Simulation summary

Mn8Si (space group I4/mmm), neutral Mn vacancy (next to 10 Mn and 2 Si), 27-atom cell by r2SCAN meta-GGA (remark: doubtful: the cells may be in different spin or electronic states, so their differences needn't come from the stated change) -> density of states within about 0.4 eV of the Fermi level 0.805 states/eV per atom, net spin moment of the cell 16.49 μB, largest spin moment on one atom 2.849 μB
Ni3InSnSe2 (space group R-3m), neutral Se vacancy, 28-atom cell by GGA-PBEsol -> density of states within about 0.4 eV of the Fermi level 0.578 states/eV per atom
NiAs-type titanium(II) selenide, S replacing Se, substituted fraction x = 1/18 by r2SCAN meta-GGA (remark: doubtful: the average over energy may be far from the value at the Fermi level itself, and can even change the other way) -> density of states within about 0.4 eV of the Fermi level 0.678 states/eV per atom
CV2 (space group P-3m1), Ge replacing C, substituted fraction x = 1/9 by HSE06 hybrid DFT -> density of states within about 0.4 eV of the Fermi level 0.408 states/eV per atom
VNi6Si (space group P4/mmm), Pt substituting for Ni (next to 8 Ni and 4 Si), 4.17% Pt by HSE12s (remark: doubtful: the average over energy may be far from the value at the Fermi level itself, and can even change the other way) -> density of states within about 0.4 eV of the Fermi level 0.450 states/eV per atom
intermetallic Ba2Mg4InGa3 (space group P-4m2), Cd replacing Mg (site 2 of 3), substituted fraction x = 1/16 by HSE12s -> density of states within about 0.4 eV of the Fermi level 0.537 states/eV per atom
intermetallic Zr3Ir (space group C2), Co replacing Ir, substituted fraction x = 1/8 by GGA-PBEsol -> density of states within about 0.4 eV of the Fermi level 1.139 states/eV per atom
intermetallic Mg3IrZn8 (space group P3m1), neutral Zn vacancy (site 3 of 4), 36 atoms/cell by HSE06 hybrid DFT -> density of states within about 0.4 eV of the Fermi level 0.210 states/eV per atom